Within HSE06, V_B–N_B in hexagonal boron nitride (at the measured lattice, charge 0, spin 1/2, about Cs symmetry, nucleus: N with 3 N at 1.23 to 1.39 Å, part of the defect, 3.92 Å from the atom with the most spin) is found to have a nitrogen-14 hyperfine interaction tensor eigenvalue closest to zero of -0.23 MHz, an intermediate-magnitude principal value of the ¹⁴N hyperfine tensor of -0.63 MHz, a largest-magnitude principal value of the ¹⁴N hyperfine tensor of -0.97 MHz and a core-polarization contribution to the ¹⁴N isotropic hyperfine coupling constant of 0.06 MHz. Within HSE06, As on N's site next to Li on Ga's site in wurtzite GaN in P63mc (charge +1, spin 1/2, about C1 symmetry, nucleus: N with 3 Ga at 1.89 to 1.91 Å and 1 Li at 1.93 Å, 2.84 Å from the atom with the most spin) (remark: a lower, rearranged state exists) is found to have a nitrogen-14 hyperfine interaction tensor eigenvalue closest to zero of 10.9 MHz, an intermediate-magnitude principal value of the ¹⁴N hyperfine tensor of 11.0 MHz, a largest-magnitude principal value of the ¹⁴N hyperfine tensor of 25.5 MHz and a core-polarization contribution to the ¹⁴N isotropic hyperfine coupling constant of -4.69 MHz.